First-principles data

Within SG4, rhombohedral Pd3Te2 (0001) (R32, rhombohedral) (5.3 Å thick film) is found to have a calculated band gap Eg of 0.00 eV.

orthorhombic InGa4PAs4 (010) (Imm2, orthorhombic) (8.1 Å thick film) was studied in DFT-PBEsol, where its calculated band gap Eg equals 0.85 eV.

Within DFT-PBEsol, Te substituting for Sb in In5AsSb4 (I-4) (1 in 12) (remark: doubtful) is found to have a substitutional energy of -0.26 eV.

Within MS-PBEl, rhombohedral Ba3As (R-3m, rhombohedral) is found to have a mean density of states in a window of roughly ±0.2 eV centred on EF of 1.005 states/eV per atom and a mean carrier speed at the Fermi energy of 2.129 10⁵ m/s.

tetragonal ScCo2BSi (100) (I4mm, tetragonal) (3.6 Å thick film) was studied in DFT-PBEsol, where its workfunction equals 4.24 eV.

Within DFT-PBEsol, the (100) surface of NdRuAsO (P4/nmm) (4.0 Å film) is found to have a specific surface energy of 1.44 J m-2.

A neutral missing In atom in cubic Ni4AuIn (F-43m, cubic) (24-atom host supercell) was studied in DFT-r2SCAN (remark: not the ground state; doubtful), where its mean outward displacement of first-shell atoms from the defect site equals -0.047 Å and its largest displacement of a host atom equals 0.261 Å.

tetragonal MgRh2Ni (100) (I-4m2, tetragonal) (5.6 Å thick film) was studied in vdW-DF (remark: doubtful), where its mean density of states in a window of roughly ±0.2 eV centred on EF equals 1.403 states/eV per atom.

The (010) surface of Y2PdCuAl4 (Amm2) (10.6 Å film) was studied in DFT-HSE06, where its calculated band gap Eg equals 0.00 eV.

Within r2SCAN+rVV10, a neutral missing H atom (site 4 of 4) in triclinic H4MnPO5F (P-1, triclinic) (24-atom host supercell) is found to have a mean outward displacement of first-shell atoms from the defect site of 0.207 Å and a largest displacement of a host atom of 0.602 Å.

Within DFT-HSE06, GaNbO4 (C2/m) is found to have an average distance from Ga to its 6 nearest neighbors of 1.992 Å.

Within DFT-r2SCAN, matlockite-type BaFI (100) (P4/nmm, tetragonal) (9.2 Å thick film) is found to have a CBM depth below vacuum of 0.98 eV.

orthorhombic Mg2Ir3Zn3 (010) (Amm2, orthorhombic) (5.9 Å thick film) was studied in r2SCAN+SOC, where its workfunction equals 4.73 eV.

Zr2Ag4Zn3 (Fmmm) was studied in DFT-PBEsol (remark: without LO-TO splitting), where its ω_max(Γ) equals 277 cm-1.

Within DFT-r2SCAN, an Al-for-Mn substitution in B2 NiMn (Pm-3m, cubic) (1 out of 16) is found to have a substitutional energy of -0.60 eV.

Within mTASK, a Ca-for-Ta substitution (3-fold site) in ε-tantalum nitride (P-62m, hexagonal) (1 out of 18) is found to have a mean density of states in a window of roughly ±0.4 eV centred on EF of 0.145 states/eV per atom.

tetragonal Hf2CrSi2 (100) (P4/mbm, tetragonal) (9.6 Å thick film) was studied in DFT-r2SCAN, where its magnetic moment per atom equals 0.51 μ_B/atom.

hexagonal La6IrSn2 (10-10) (P-62m, hexagonal) (7.3 Å thick film) was studied in DFT-r2SCAN, where its workfunction equals 2.61 eV.

tetragonal Ni12Sn3Bi (P4/mmm, tetragonal) was studied in DFT-PBEsol, where its elastic tensor component C33 equals 271.1 GPa, its elastic tensor component C44 equals 96.88 GPa and its Poisson's ratio (Voigt–Reuss–Hill average) equals 0.302.

hexagonal La3CoAl3Si2 (P-62m, hexagonal) was studied in r2SCAN+rVV10, where its mean density of states in a window of roughly ±0.2 eV centred on EF equals 0.367 states/eV per atom.

Within r2SCAN+SOC, V2CuGa (P21/m) (remark: doubtful: it includes the strain energy of another functional's geometry) is found to have an E_f of -0.12 eV atom⁻¹.

Within DFT-HSE06, orthorhombic ordered Cd0.5Zn0.5S (Pmn2_1, orthorhombic) is found to have an E_f of -0.86 eV atom⁻¹.

Within DFT-PBEsol, Y3Cu4Si4 (C2/m) is found to have a mean density of states in a window of roughly ±0.4 eV centred on EF of 0.246 states/eV per atom.

Within r2SCAN+D3(BJ), an isolated sheet of monoclinic ordered InTe0.5Se0.5 (Cm, monoclinic) (1L nanosheet) (remark: doubtful) is found to have a CBM depth below vacuum of 3.73 eV.

A neutral missing B atom in tetragonal CaCuBN (P4/nmm, tetragonal) (32-atom host supercell) was studied in MS1, where its mean density of states in a window of roughly ±0.4 eV centred on EF equals 0.251 states/eV per atom.

Within DFT-PBEsol, L12 CrPt3 (111) (Pm-3m, cubic) (6.7 Å thick film) is found to have a mean density of states in a window of roughly ±0.2 eV centred on EF of 1.588 states/eV per atom, a spin polarization near EF of 46.51 % and a maximum site-projected spin moment of 2.975 μ_B.

Within DFT-r2SCAN, monoclinic CuSnSbSe3 (100) (P2_1/m, monoclinic) (8.1 Å thick film) is found to have a workfunction of 4.64 eV.

An Au-for-Si substitution (site 2 of 2) in two-layer pseudowollastonite (calcium metasilicate) (C2/c, monoclinic) (1 out of 6) was studied in DFT-r2SCAN, where its substitutional energy equals 11.80 eV.

A neutral missing As atom (site 2 of 3) in orthorhombic Al6P2As3Sb (Pmm2, orthorhombic) (24-atom host supercell) was studied in OFR2, where its calculated occupied-unoccupied gap equals 0.000 eV.

cubic Ca3PCl3 (Pm-3m, cubic) was studied in DFT-PBEsol, where its calculated band gap Eg equals 1.66 eV.

A Sc-for-Y substitution in rhombohedral Ca3LaY3Te8 (R-3m, rhombohedral) (1 out of 6) was studied in r2SCAN+SOC, where its mean density of states in a window of roughly ±0.4 eV centred on EF equals 0.354 states/eV per atom.

Within PET-MAD-S 1.6 (machine-learned potential), hexagonal Sc2InN (P6_3/mmc, hexagonal) (remark: without LO-TO splitting) is found to have an ω_max(Γ) of 434 cm-1.